DFT results

formula  system  theory  remark  result
P63mc 4H-SiC with 1.56% substitution of C by As (7.6×10²⁰ cm⁻³)  r2SCAN cell dimensions of the dopant-free crystal, periodic neutral dopants, h site 4-fold coordinated by Si, local point group 3m, spin-orbit effects excluded  DFT (r2SCAN)  not checked against measurements; another form is close in energy, and other methods may prefer it; the Fermi level is uncertain  EF − E_CBM 0.302 eV
Se-doped InAs (F-43m, 5.6×10²⁰ cm⁻³, 3.12% of As sites substituted)  ordered neutral dopants, r2SCAN+rVV10 lattice parameters of the pristine host, spin-orbit coupling neglected  DFT (r2SCAN)  not checked against measurements; the sampled k-points may miss some valleys  Fermi energy measured from the bottom of the conduction band in the dopant-free host with as many added electrons and a uniform neutralizing background 1.312 eV
P63mc phase of ZnO incorporating 2.6×10²¹ F atoms per cm³ in place of 6.25% of its O atoms  periodically repeated neutral dopants, lattice constants fixed at the undoped r2SCAN values, no SOC  DFT (r2SCAN)  not checked against measurements  Fermi energy measured from the bottom of the conduction band in the dopant-free host with as many added electrons and a uniform neutralizing background 1.785 eV
3C polytype of SiC (F-43m) with phosphorus substituting for 3.7% of the carbon at a dopant density of 1.8×10²¹ cm⁻³  periodically repeated neutral dopants, lattice constants fixed at the undoped r2SCAN values, no SOC  HSE06 on r2SCAN geometries  not checked against measurements  EF − E_CBM 0.726 eV
F-doped SnO2 (P42/mnm, 3.12% of O sites substituted, 1.7×10²¹ cm⁻³)  periodically repeated neutral dopants, lattice constants fixed at the undoped r2SCAN values, no SOC  HSE06 on r2SCAN geometries  not checked against measurements  EF − E_CBM 1.643 eV
3C polytype of SiC (F-43m) with arsenic substituting for 3.7% of the carbon at a dopant density of 1.8×10²¹ cm⁻³  periodically repeated neutral dopants, lattice constants fixed at the undoped r2SCAN values, no SOC  TASK on r2SCAN geometries  not checked against measurements  EF − E_CBM 0.725 eV
Si (Fd-3m) with Bi on 1.85% of the Si sites (9.2×10²⁰ cm⁻³)  periodic array of neutral dopants, at the undoped r2SCAN lattice, no spin-orbit coupling  TASK on r2SCAN geometries  not checked against measurements  height of the Fermi level above the conduction band bottom for rigid-band doping of the pure crystal to the same free-electron density 0.270 eV; g(EF) of the undoped host in the rigid-band model at equal electron concentration 6.2e+21 per eV per cm³
SnO2 (P42/mnm) with Br on 2.08% of the O sites (1.1×10²¹ cm⁻³)  periodic array of neutral dopants, at the undoped r2SCAN lattice, site symmetry m, no spin-orbit coupling  HSE06 on r2SCAN geometries  not checked against measurements; another form is close in energy, and other methods may prefer it  EF − E_CBM 1.352 eV
ZnO:Ga (P6₃mc) with [Ga] = 8.8×10²⁰ cm⁻³ (2.08% of Zn sites)  periodically repeated neutral dopants, lattice constants fixed at the undoped r2SCAN values, no SOC  TASK on r2SCAN geometries  not checked against measurements  height of the Fermi level above the conduction band bottom for rigid-band doping of the pure crystal to the same free-electron density 0.979 eV; g(EF) of the undoped host in the rigid-band model at equal electron concentration 1.7e+21 per eV per cm³
InGaZnO4 in the R3m structure with 25% Hf occupancy of the Zn positions (dopant density 3.1×10²¹ cm⁻³)  non-SOC calculation, crystal with distinct Ga and Zn layers, ordered array of charge-neutral dopants, undoped lattice constants from r2SCAN  LAK on r2SCAN geometries  not checked against measurements  Fermi energy measured from the bottom of the conduction band in the dopant-free host with as many added electrons and a uniform neutralizing background 2.691 eV
InGaZnO4 in the R3m structure with 11.1% Nb occupancy of the Zn positions (dopant density 1.4×10²¹ cm⁻³)  non-SOC calculation, crystal with distinct Ga and Zn layers, ordered array of charge-neutral dopants, undoped lattice constants from r2SCAN  DFT (r2SCAN)  not checked against measurements  height of the Fermi level above the conduction band bottom for rigid-band doping of the pure crystal to the same free-electron density 1.338 eV; g(EF) of the undoped host in the rigid-band model at equal electron concentration 2.1e+21 per eV per cm³
Se-doped GaAs (F-43m, 6.9×10²⁰ cm⁻³, 3.12% of As sites substituted)  periodically repeated neutral dopants, lattice constants fixed at the undoped r2SCAN values, no SOC  LAK on r2SCAN geometries  not checked against measurements; the sampled k-points may miss some valleys  EF − E_CBM 0.617 eV
Si (Fd-3m) with As on 1.56% of the Si sites (7.7×10²⁰ cm⁻³)  periodic array of neutral dopants, at the undoped r2SCAN lattice, no spin-orbit coupling  TASK on r2SCAN geometries  not checked against measurements  EF − E_CBM 0.231 eV
InGaZnO4 (space group R3m) with 4% Ti substitution on the Ga sublattice (4.9×10²⁰ cm⁻³)  non-SOC calculation, crystal with distinct Ga and Zn layers, ordered array of charge-neutral dopants, undoped lattice constants from r2SCAN  LAK on r2SCAN geometries  not checked against measurements  EF − E_CBM 0.746 eV
Si3Ge in the P-4m2 structure with 4.17% As occupancy of the Si sublattice (1.5×10²¹ cm⁻³)  ordered alloy, periodic array of neutral dopants, site beside 2 Si and 2 Ge, at the undoped r2SCAN lattice, site symmetry mm2, no spin-orbit coupling  HSE06 on r2SCAN geometries  not checked against measurements; another form is close in energy, and other methods may prefer it; the sampled k-points may miss some valleys  EF − E_CBM 0.496 eV
ZnO (P63mc) with Sb on 2.78% of the Zn sites (1.2×10²¹ cm⁻³)  periodic array of neutral dopants, at the undoped r2SCAN lattice, site symmetry 3m, no spin-orbit coupling  HSE06 on r2SCAN geometries  not checked against measurements; another form is close in energy, and other methods may prefer it  Fermi energy measured from the bottom of the conduction band in the dopant-free host with as many added electrons and a uniform neutralizing background 1.214 eV
Si3Ge:P (host space group P-4m2, [P] = 7.5×10²⁰ cm⁻³, 6.25% of Ge sites)  ordered alloy, neutral dopants in a periodic supercell, undoped r2SCAN lattice parameters, without SOC  HSE06 on r2SCAN geometries  not checked against measurements  height of the Fermi level above the conduction band bottom for rigid-band doping of the pure crystal to the same free-electron density 0.404 eV; g(EF) of the undoped host in the rigid-band model at equal electron concentration 4.1e+21 per eV per cm³
InGaZnO4 (R3m) with Sn on 11.1% of the Ga sites (1.4×10²¹ cm⁻³)  crystal with Ga and Zn in separate layers, periodic array of neutral dopants, at the undoped r2SCAN lattice, no spin-orbit coupling  TASK on r2SCAN geometries  not checked against measurements  height of the Fermi level above the conduction band bottom for rigid-band doping of the pure crystal to the same free-electron density 1.249 eV; g(EF) of the undoped host in the rigid-band model at equal electron concentration 2.1e+21 per eV per cm³
3C polytype of SiC (F-43m) with tellurium substituting for 3.12% of the carbon at a dopant density of 1.5×10²¹ cm⁻³  periodically repeated neutral dopants, lattice constants fixed at the undoped r2SCAN values, no SOC  TASK on r2SCAN geometries  not checked against measurements  Fermi energy measured from the bottom of the conduction band in the dopant-free host with as many added electrons and a uniform neutralizing background 1.041 eV
ZnO:F (P6₃mc) with [F] = 8.8×10²⁰ cm⁻³ (2.08% of O sites)  periodically repeated neutral dopants, lattice constants fixed at the undoped r2SCAN values, no SOC  TASK on r2SCAN geometries  not checked against measurements  Fermi energy measured from the bottom of the conduction band in the dopant-free host with as many added electrons and a uniform neutralizing background 0.987 eV
Sn-doped InAs (F-43m, 5.6×10²⁰ cm⁻³, 3.12% of In sites substituted)  ordered neutral dopants, r2SCAN+rVV10 lattice parameters of the pristine host, spin-orbit coupling neglected  HSE06 on r2SCAN geometries  not checked against measurements; the sampled k-points may miss some valleys  Fermi energy measured from the bottom of the conduction band in the dopant-free host with as many added electrons and a uniform neutralizing background 1.378 eV
In2O3 (Ia-3) doped on In sites at an atomic ratio Hf/(Hf + In) = 6.25% (1.9×10²¹ cm⁻³)  dopants: neutral and periodic, site neighbors: 6 O, lattice: undoped r2SCAN, site symmetry: 2, SOC: off  HSE06 on r2SCAN geometries  not checked against measurements; another form is close in energy, and other methods may prefer it  height of the Fermi level above the conduction band bottom for rigid-band doping of the pure crystal to the same free-electron density 1.708 eV; g(EF) of the undoped host in the rigid-band model at equal electron concentration 2.3e+21 per eV per cm³
heavily doped Si (Fd-3m) with Bi substituting for 0.781% of the host atoms (3.9×10²⁰ cm⁻³)  periodically repeated neutral dopants, lattice constants fixed at the undoped r2SCAN values, no SOC  HSE06 on r2SCAN geometries  not checked against measurements  height of the Fermi level above the conduction band bottom for rigid-band doping of the pure crystal to the same free-electron density 0.166 eV; g(EF) of the undoped host in the rigid-band model at equal electron concentration 4.3e+21 per eV per cm³
P63mc phase of ZnO incorporating 2.6×10²¹ Al atoms per cm³ in place of 6.25% of its Zn atoms  periodically repeated neutral dopants, lattice constants fixed at the undoped r2SCAN values, no SOC  DFT (r2SCAN)  not checked against measurements  Fermi energy measured from the bottom of the conduction band in the dopant-free host with as many added electrons and a uniform neutralizing background 1.785 eV